Computed values

formula & symmetry & case & method & result \\
\hline
RhNbO4 & No. 12 & - & r²SCAN & lattice thermal conductivity κa at 300 K from r2SCAN BTE calculations 18.36 W/(m·K); lattice thermal cond. κ_latt ∥ b (T = 300 K, r2SCAN, Boltzmann eq.) 27.63 W/(m·K); phonon thermal conductivity along the c axis at 300 K from r2SCAN Boltzmann transport calculations 19.29 W/(m·K); phonon mean free path at 50% cumulative lattice thermal conductivity at 300 K (BTE, r2SCAN) 87.3 nm; isotopically pure average lattice thermal conductivity at 300 K (r2SCAN, BTE) 21.73 W/(m·K); r2SCAN BTE 4ph share of heat-carrying phonon scattering at T = 300 K 3.5 % \\
wurtzite-stannite Cu2MgSiSe4 & - & - & r²SCAN+rVV10 & maximum acousto-optical figure of merit n⁶p²/(ρv³) for longitudinal sound waves 6.85 10⁻¹⁵ s³/kg; largest Brillouin scattering figure of merit n⁷p²/ρv 139 10⁻⁹ m² s/kg; pressure coefficient of the mean refractive index -0.32 10⁻³ per GPa; largest stress-optical coefficient 26.67 per TPa \\
Bi2MgTe4 & No. 166 & - & vdW-DF3-opt2 & atomic volume 32 Å³ per atom \\
defect chalcopyrite zinc indium telluride & - & - & strained cells' stresses (r²SCAN) & P-wave modulus M as provided to AMSET 51 GPa \\
Y3RuO6 & No. 148 & - & HSE & theoretical Eg 2.2 eV \\
LaNiAl6 & No. 123 & - & r²SCAN & density 4.02 g/cc; energy above the convex hull of competing phases -12 meV atom⁻¹; E_coh per atom 4.23 eV atom⁻¹; DOS at the Fermi level 0.22 per eV per atom \\
antiperovskite Ti3AlN & - & - & GGA-PBEsol & density 4.49 g/cc; energy above the convex hull of competing phases 32 meV atom⁻¹; DOS at the Fermi level 0.78 per eV per atom \\
Ga2GeO5 & P-1 & temperature: 300 & r²SCAN & phonon thermal conductivity along the c axis at 300 K from r2SCAN Boltzmann transport calculations 10.48 W/(m·K) \\
Al2SnTe & No. 122 & - & r²SCAN+rVV10 & density 4.15 g/cc; energy above the convex hull of competing phases 82 meV atom⁻¹; E_coh per atom 3.50 eV atom⁻¹ \\
HgGaSbTe & No. 160 & element: Hg & r²SCAN, harmonic & r2SCAN rms vibrational amplitude of Hg per Cartesian direction at 298 K 0.183 Å \\
gamma-Nb4N3 & No. 139 & - & r²SCAN & atomic volume 12 Å³ per atom \\
HfH2S & No. 160 & - & r²SCAN+rVV10 & largest eigenvalue of κ_lat (r2SCAN, phonon BTE, T = 300 K) 35.44 W/(m·K) \\
(110)-oriented Ta4W surface & No. 87 & - & GGA-PBEsol & surface energy σ 2.9 J m-2 \\
Mn3Ni7Ge2 & No. 139 & - & r²SCAN & largest atomic magnetic moment 3.73 μ_B; net magnetization 1.27 T; absolute spin polarisation at the Fermi level 15 %; FM stabilisation energy against the most favourable competing order 30 meV per magnetic atom \\
La3Mg7In4 & No. 71 & - & r²SCAN+rVV10 & incompressibility 46 GPa \\
BaPbTeO6 & P312 & - & r²SCAN & density 6.29 g/cc; energy above the convex hull of competing phases -27 meV atom⁻¹; E_coh per atom 4.33 eV atom⁻¹ \\